Calculated properties

We ran r²SCAN on Co1 Ni5 (space group P2/m) and found that its length of lattice vector a is 3.486 angstrom, its b-axis length is 3.479 angstrom, its c-axis length is 5.507 angstrom, its density is 9.238 g cm⁻³, its average nearest-neighbour interatomic distance is 2.451 angstrom and its Co–neighbour distance averaged over the 12 closest atoms is 2.457 angstrom. We ran HSE06+D3(BJ) on Cd5HgS6 (space group P1) and found that its maximum zone-centre phonon frequency ω_max of the modelled cell is 326.5 cm^-1. We ran SevenNet-l3i5 (machine-learned potential) on C4 Cr2 Hf1 Si1 (space group P3m1) (remark: without LO-TO splitting) and found that its highest Γ-point phonon frequency is 796 cm^-1. We ran r2SCAN+D3(BJ) on LaTeCl (space group Pmmn) and found that its maximum zone-centre phonon frequency ω_max of the modelled cell is 207.5 cm^-1. We ran PBEsol on Mg2 Se1 Te1 (space group P3m1) (biaxial ε∥ = -1%, (0001) plane) and found that its strain-induced change in total energy is 1.233 meV atom⁻¹ and its mean in-plane stress σ∥ (positive = tensile) is -0.665 GPa. We ran BEEF-vdW on Br1 I7 O2 Te2 (space group P1) and found that its electron effective mass is 0.83 m_0. We ran LDA (VWN) on Mg1 Pt2 Ta1 (space group P4/mmm) and found that its average DOS within approximately ±0.2 eV of the Fermi level is 0.377 states/eV per atom and its ⟨vF⟩ is 6.469 10⁵ m/s. When Ag2 Ge1 Hg1 S4 (space group I-42m) (biaxial ε∥ = -1%, (001) plane) is calculated with mBEEF, the V/N is 23.2 Å³ per atom.